DFT results

K2LiMoCl6 in R-3m; r2SCAN+U+rVV10; separation of the two highest valence bands in the VBM spin channel 0.05 eV